Computed values

* Al2Ni2Zn in P4/mbm, neutral Al-on-Ni antisite defect, 30-atom supercell, referenced to the pure elements: SevenNet-l3i5 (machine-learned potential) defect formation energy 1.37 eV
* Cu11YZn in P-1, neutral B in an interstitial position, 26-atom supercell, referenced to the pure elements: DFT-HSE06 (remark: doubtful: it includes the strain energy of another functional's geometry) defect formation energy 1.65 eV
* Al3As2In3P4 in P3m1, neutral vacant P site (site 3 of 4), 36-atom supercell, referenced to the pure elements: DFT-PBEsol defect formation energy 3.37 eV
* La4PSnTe2 in P2/m, neutral P-on-Te antisite defect (site 2 of 2), 32-atom supercell, referenced to the pure elements: DFT-r2SCAN defect formation energy 0.37 eV
* Sb4Te7Y in P-3m1, neutral vacant Te site (site 1 of 4), 36-atom supercell, referenced to the pure elements: optB88-vdW (remark: doubtful: it includes the strain energy of another functional's geometry) defect formation energy 0.34 eV
* AgAuO4Sr2 in C2/m, neutral Ag-on-Sr antisite defect, 24-atom supercell, referenced to the pure elements: DFT-PBEsol defect formation energy 6.55 eV
* CdHg3S5Zn in Cm, neutral vacant S site (site 2 of 5), 30-atom supercell, referenced to the pure elements: PET-MAD-S 1.6 (machine-learned potential) defect formation energy 1.58 eV
* YNi6Ge6 in P-31m, neutral Ge vacancy (site 1 of 3), 39-atom cell, from the pure elements: BEEF-vdW (remark: doubtful: it includes the strain energy of another functional's geometry) defect formation energy 1.13 eV
* Ti2W3N5 in P-6m2, neutral N vacancy (site 3 of 3), 40-atom cell, from the pure elements: PET-OMat-S (machine-learned potential) defect formation energy 0.64 eV
* HfRhSn in P-62c, neutral Sn-on-Rh antisite defect (9-fold site), 36-atom supercell, referenced to the pure elements: DFT-r2SCAN defect formation energy 4.60 eV
* SSnTe in C2, neutral vacant S site (site 2 of 2), 24-atom supercell, referenced to the pure elements: r2SCAN+SOC (remark: doubtful: it includes the strain energy of another functional's geometry) defect formation energy 1.13 eV
* LuNbO8Si2 in I-4, neutral vacant Lu site, 60-atom supercell, referenced to the pure elements: MACE-MPA-0+D3(BJ) (machine-learned potential) defect formation energy 14.24 eV
* Cl2F2PdRb2 in Pmm2, neutral Cl self-interstitial, 28-atom supercell, referenced to the pure elements: DFT-r2SCAN defect formation energy 0.64 eV
* Pd3Ti in I4/mmm, neutral vacant Pd site (site 2 of 2), Pd-rich environment, 32 atoms per supercell: r2SCAN+SOC (remark: doubtful: it includes the strain energy of another functional's geometry) defect formation energy 2.08 eV
* O8SiTiZr2 in Cmm2, neutral vacant Zr site (site 2 of 2), 48-atom supercell, referenced to the pure elements: optB88-vdW (remark: doubtful: it includes the strain energy of another functional's geometry) defect formation energy 15.03 eV
* Bi2NTi6 in P-3m1, neutral O in an interstitial position, 27-atom supercell, referenced to the pure elements: DFT-HSE06 (remark: doubtful: it includes the strain energy of another functional's geometry) defect formation energy -3.74 eV